Calculated properties

Task: estimate the r2SCAN result for Ni6Si2B (P-62m, No. 189).
Answer: imaginary dielectric function ε_2 (interband only) at 3 eV 12 and imaginary dielectric function ε_2 (interband only) at 5 eV 8.1

Q: What does r2SCAN give for CaAlAs (calcium aluminum arsenide) (Pnma, No. 62)?
A: The imaginary dielectric function ε_2 (interband only) at 0.5 eV is 19, the imaginary dielectric function ε_2 (interband only) at 0.75 eV is 7.4, the imaginary dielectric function ε_2 (interband only) at 1 eV is 3.9, the imaginary dielectric function ε_2 (interband only) at 1.25 eV is 3.8, the imaginary dielectric function ε_2 (interband only) at 1.5 eV is 4.3 and the imaginary dielectric function ε_2 (interband only) at 2 eV is 10.

Task: estimate the r2SCAN result for intermetallic HfTa5Mo6 (Immm, No. 71).
Answer: imaginary dielectric function ε_2 (interband only) at 3 eV 19 and imaginary dielectric function ε_2 (interband only) at 5 eV 17

Q: What does r2SCAN give for Zr2SnSb2 (zirconium tin antimonide) (P4/mbm, No. 127)?
A: The imaginary dielectric function ε_2 (interband only) at 0.5 eV is 43, the imaginary dielectric function ε_2 (interband only) at 0.75 eV is 32, the imaginary dielectric function ε_2 (interband only) at 1 eV is 23, the imaginary dielectric function ε_2 (interband only) at 1.25 eV is 25, the imaginary dielectric function ε_2 (interband only) at 1.5 eV is 25 and the imaginary dielectric function ε_2 (interband only) at 2 eV is 20.